Calculated properties

Within PBE, ordered Zr$_{0.5}$Ti$_{0.5}$WSi$_{2}$ in Pmm2 (external pressure of 8 GPa) is found to have a volume of 15.0 Å³/atom. Pt$_{3}$NiAl$_{4}$ in R3 (+1% equibiaxial strain in (0001)) was studied in PET-OMAD-S (machine-learned potential), where its volume equals 14.0 Å³/atom.